Calculated properties

| Compound | Case | Theory | Remark | Calculated band gap [eV] |
|---|---|---|---|---|
| perovskite SrZrO3 with 2 Er for Zr and 1 O vacancy in 8 formula units | lowest arrangement found, stress-free, space group Pm | HSE06 on r²SCAN+rVV10 geometries | not checked against measurements; 4f levels left out | 4.3 |